Computed values

According to ωB97X-D3(BJ), the gas-phase ligand exchange Rh(hfac)(CO)2 + SiH2I2 → RhI(CO)2 + SiH2IOC(CF3)(CHC(CF3)(O)) (hfac: hexafluoroacetylacetonate) has an activation entropy at 298 K and 1 bar (from separated reactants, singlet path) of -193.3 J/(mol K) and a zero-point contribution to the activation enthalpy (from separated reactants, singlet path) of 2.6 kJ/mol. According to ωB97X-D3(BJ), the gas-phase abstraction Zn(C2H5)2 + CH3 → Zn(C2H4)(C2H5) + CH4 has an activation entropy at 298 K and 1 bar (from separated reactants, doublet path) of -124.4 J/(mol K) and a zero-point contribution to the activation enthalpy (from separated reactants, doublet path) of -3.3 kJ/mol. At the ωB97X-D3(BJ) level, the gas-phase protolysis RhH(PF3)4 + HCl → RhCl(PF3)4 + H2 shows an activation entropy at 298 K and 1 bar (from separated reactants, singlet path) of -151.3 J/(mol K) and a zero-point contribution to the activation enthalpy (from separated reactants, singlet path) of 1.5 kJ/mol. At the ωB97X-D3(BJ) level, the gas-phase reaction Ru(cyclo[CHCHCHCHN])(EtCp) + SiF(OSiH3)3 → Ru(cyclo[CHCHCHCHN])F + Si(OSiH3)3(cyclo[C(CH2CH3)CHCHCHCH]) (second reactant: a molecular model of a fluoride; surface modeled: silica) shows an activation entropy at 298 K and 1 bar (from separated reactants, singlet path) of -235.0 J/(mol K) and a zero-point contribution to the activation enthalpy (from separated reactants, singlet path) of 2.1 kJ/mol. According to ωB97X-D3(BJ), SnCl4 + GeH4 → SnHCl3 + GeH3Cl (gas-phase ligand exchange) has an activation entropy at 298 K and 1 bar (from separated reactants, singlet path) of -124.6 J/(mol K) and a zero-point contribution to the activation enthalpy (from separated reactants, singlet path) of 3.6 kJ/mol. At the ωB97X-D3(BJ) level, the homogeneous gas-phase protolytic reaction between W(OH)2Cl4 and H2O producing W(OH)3Cl3 and HCl shows an activation entropy at 298 K and 1 bar (from separated reactants, singlet path) of -158.1 J/(mol K) and a zero-point contribution to the activation enthalpy (from separated reactants, singlet path) of 0.6 kJ/mol. At the ωB97X-D3(BJ) level, the gas-phase oxidative addition Cu(hfac) + N2H4 → Cu(hfac)(NH2)2 (hfac: hexafluoroacetylacetonate) (remark: spin-contaminated) shows an activation entropy at 298 K and 1 bar (from separated reactants, singlet path) of -161.9 J/(mol K) and a zero-point contribution to the activation enthalpy (from separated reactants, singlet path) of -5.4 kJ/mol. At the ωB97X-D3(BJ) level, the formation of Sn(CH2)(CH3)3 and HCl from Sn(CH3)4 and a free Cl atom via gas-phase abstraction shows an activation entropy at 298 K and 1 bar (from separated reactants, doublet path) of -101.7 J/(mol K) and a zero-point contribution to the activation enthalpy (from separated reactants, doublet path) of -17.7 kJ/mol. At the ωB97X-D3(BJ) level, the gas-phase addition reaction between MoO2(acac)2 and N2H4 that gives MoO(NH2NH)(acac)2(OH) (acac: acetylacetonate) shows an activation entropy at 298 K and 1 bar (from separated reactants, singlet path) of -182.6 J/(mol K) and a zero-point contribution to the activation enthalpy (from separated reactants, singlet path) of -4.3 kJ/mol.